With r2SCAN+U+rVV10, we obtain for the (1 0 0) surface of MnSeO4·5H2O (P-1, #2) (top layer O, then H and SeO2H2, from the bulk band edges) an IP of 6.63 eV.
Calculations on the (10-11) surface of BaSSeSr (R3m, #160) (top layer a half layer of Ba, then S, from the bulk band edges) with HSE06 yield an IP of 4.02 eV.
With HSE06, we obtain for the (1 2 1) surface of Mg2Se4Sn (Pnma, #62) (top layer Se (out of 3 Se), then 2 Se (out of 3 Se) and Se, from the bulk band edges) an IP of 6.74 eV.
With r2SCAN, we obtain for the (10-10) surface of K3Ta3O6(BO3)2 (P-62m) (ending in half a plane of O over K, from the bulk band edges) an IP of 7.26 eV.
Calculations on the (1 1 0) surface of Cs2LiO4V (Cmc21, #36) (top layer Cs, then O and O, from the bulk band edges) with r2SCAN yield an IP of 5.00 eV.
With r2SCAN, we obtain for the (01-12) surface of LiSbF6 (R-3) (ending in F over 2 F, from the bulk band edges) an IP of 11.22 eV.
Calculations on the (0 1 1) surface of α-Cr2O4Sr (top layer a half layer of O, then Sr, from the bulk band edges) with r2SCAN+U yield an IP of 4.61 eV.
With r2SCAN, we obtain for the (11-20) surface of Sm3MnAlS7 (P63) (ending in Sm over SmS2, from the bulk band edges) (remark: 4f levels left out) an IP of 4.02 eV.
Calculations on the (100) surface of Ba2InAlSe5 (Cmc21) (ending in Ba2InAlSe5 over Ba2InAlSe5, from the bulk band edges) with r2SCAN+rVV10 yield an IP of 4.97 eV.
Calculations on the (2 0 -1) surface of SbSe2 (C2/m, #12) (top layer Se, then Se and Sb, from the bulk band edges) with r2SCAN+rVV10 yield an IP of 5.24 eV.
With HSE06, we obtain for the (0 1 0) surface of ordered Mg0.5Zn0.5O (Pmc21, #26) (top layer ZnO, then MgO, from the bulk band edges) an IP of 7.45 eV.
With r2SCAN, we obtain for the (0001) surface of B2BaO6Zr (R-3c, #167) (top layer a half layer of Ba, then BO3, from the bulk band edges) an IP of 4.40 eV.
Calculations on the (10-17) surface of ilmenite-type O3TiZn (top layer O, then Zn, O and Ti2O2, from the bulk band edges) with HSE06 yield an IP of 8.13 eV.
With r2SCAN, we obtain for the (10-10) surface of BaCu2S4Sn (P3121, #152) (top layer S, then CuS, from the bulk band edges) an IP of 4.59 eV.
With r2SCAN, we obtain for the (1 0 0) surface of O6Ta2Zn (P42/mnm, #136) (top layer 3 O, then ZnTa2, from the bulk band edges) an IP of 7.96 eV.
With r2SCAN, we obtain for the (0 1 0) surface of Ba5Ir2O10 (C2221, #20) (top layer Ba (out of Ba3Ir2), then O, 4 O, Ba2Ir2 (out of Ba3Ir2) and 2 O, from the bulk band edges) an IP of 2.78 eV.
Calculations on the (1 0 0) surface of Cu3O16P4Sn (Pm, #6) (top layer 3 O, then Cu, from the bulk band edges) with r2SCAN yield an IP of 7.98 eV.
With r2SCAN+rVV10, we obtain for the (10-110) surface of Se2SmTl (R-3m, #166) (top layer Se, then TlSm, from the bulk band edges) (remark: 4f levels left out) an IP of 4.54 eV.
With r2SCAN+U, we obtain for the (1 1 1) surface of CrVO4-type FeO4P (top layer a half layer of Fe, then O, from the bulk band edges) an IP of 8.69 eV.
Calculations on the (021) surface of PtSnSe (Pca21) (ending in half a plane of Se over Sn, Pt, Se and Sn, from the bulk band edges) with HSE06 yield an IP of 5.10 eV.
With r2SCAN, we obtain for the (100) surface of BaSrNb4O12 (P4/mmm) (ending in half a plane of O over SrNb2O2, from the bulk band edges) an IP of 7.35 eV.
With HSE06, we obtain for the (0 0 1) surface of ordered Ba0.5Ca0.5O2 (P-1, #2) (top layer a half layer of O, then CaO2, from the bulk band edges) an IP of 5.35 eV.
With HSE06, we obtain for the (001) surface of Ba2MgGe2O7 (P-421m) (ending in 2 Ba over 2 O, from the bulk band edges) an IP of 4.36 eV.
Calculations on the (10-12) surface of YMgCuP2 (P3m1) (ending in P over YCu, from the bulk band edges) with HSE06 yield an IP of 4.35 eV.